Simulation summary

uncovered amorphous HfO2 surface, etch step CF4(g) → CF3 (on 1 O) + F (on 1 Hf) (CF4 breaking its C-F bond), surface unit cell of 1.19 nm² by rev-vdW-DF2//r²SCAN+rVV10 (remark: not checked against measurements; one patch of a glass that a learned potential made) → pre-reaction adsorption energy, negative for a bound state -0.30 eV, energy of the product relative to the separated reactants -1.87 eV
InGaZnO4 in a low-density amorphous state at 4.75 g/cm³, In atom (bonded to 5 O at 2.04 to 2.38 Å), quenched structure 2, no defects by LAK on r²SCAN geometries (remark: such values missed their lab check, which had only other elements; a learned potential made the glass) → C_Q(¹¹⁵In) -188 MHz
atomic N adsorbed on β-Si3N4(0001) with 6.0 OH and 6.0 NH per nm², adsorbate density 0.67 nm^-2 by r²SCAN+rVV10 (remark: the surface is metastable, as it has a lower form; a bond of the surface opens) → min. d(N–Si), adsorbate N to surface Si 1.73 angstrom, d(N_ads–N_surf), shortest 1.34 angstrom, O-H(surf)···N hydrogen bond length (shortest, H···N) 1.91 angstrom
interstitial O near the interface of amorphous HfO2 on amorphous InGaZnO4, 0.5 Å into the amorphous HfO2 from interface 1, bonded to 1 O + 1 Zn at charge +2, bonded to 1 Hf + 1 In + 1 Zn at charge -2 by HSE06 (remark: one site in one model; the glass itself may hold the carrier; a broken-symmetry spin state; its depth differs with its charge; this method missed its lab check; includes rebonding) → E − EV of amorphous InGaZnO4 for the vertical +2 → +1 transition 1.82 eV, E_relax after vertical transition (+2 → +1) 1.42 eV, offset ΔQ of the potential energy minima in the configuration coordinate diagram, +2/+1 4.2 amu^½ Å
gas-phase reaction W((CH3)3CN)2(N(CH3)2)2 → W(CH3C(CH3)N)((CH3)3CN)(N(CH3)2)2 + CH3 by r²SCAN-D4//PBE0-D3(BJ) (remark: not checked against measurements) → ΔH_298K of reaction 259.0 kJ/mol
an extra Ru atom in amorphous Hf2Si2O5N2, charge 0, mean over cells' lowest sites by HSE06 on r²SCAN geometries (remark: not checked against measurements; a learned potential made the glass) → solution energy relative to a free Ru atom -2.83 eV
gaseous IrCp(CO)(NCMe), name: (acetonitrile)(carbonyl)(cyclopentadienyl)iridium by ωB97X-D3(BJ) → net Hirshfeld charge on the Ir atom 0.01 e, total Hirshfeld charge of the cyclopentadienyl group -0.05 e, net Hirshfeld charge on coordinated CO -0.13 e, Hirshfeld charge on the acetonitrile ligand 0.17 e
gaseous GeH2(NH2Me) by PBE0-D3(BJ) → interatomic distance between the central germanium atom and the hydrogen atom of the ligand 1.595 angstrom, interatomic distance between the central germanium atom and the nitrogen atom of the ligand 2.149 angstrom, IAO net atomic charge on the central germanium atom -0.03 e, Bader partial charge on the Ge centre 0.74 e
CH3CH2CHC adsorbed on the Ru(10-15) surface by rev-vdW-DF2 (remark: this method missed its lab check) → formation energy ΔEf with respect to gaseous CH4 and H2 2.17 eV
a-InGaZnO (In:Ga:Zn = 2:1:3), Zn atom (neighbours O at 1.89, 1.96 and 1.97 Å; H at 1.74 Å; nearest metal Zn at 2.96 Å; 1.74 Å from the defect) at an O vacancy holding one H (charge +1; as H on metal; the missing O was bonded to 2 In and 2 Zn; nearest metals In at 1.9 Å, Zn at 1.9 Å, In at 2.4 Å, Zn at 2.4 Å and Zn at 3.7 Å) by r²SCAN ΔSCF (remark: not checked against measurements; a learned potential made the glass; without the cell's charged background, about 0.2 eV higher per unit of positive charge) → Zn 2p binding energy relative to the average for zinc in the defect-free film 0.41 eV
Si(100)-(2×1), with one OH and one H on each dimer, and every OH on the same side of the row, band of the symmetric C-H stretch of CH3 bonded to C (3 modes per cell) at the reacting site after the step O-H* + Hf(NEtMe)4 → O-Hf(NEtMe)3* + HNEtMe, 1.2 nm² cell by r²SCAN+rVV10 (remark: the product may have lower forms) → harmonic freq. (intensity-weighted avg.) 3014 cm^-1, fundamental frequency in the Morse oscillator model 2885 cm^-1, harmonic wavenumber after deuteration (H → D) 2165 cm^-1
gas-phase ion-pair formation e⁻ + InMe(OMe) → InMe⁺ + OCH3⁻ + e⁻ by ωB97M-V//ωB97X-D3(BJ) (remark: not checked against measurements) → thermodynamic energy threshold E_thr at 0 K 7.74 eV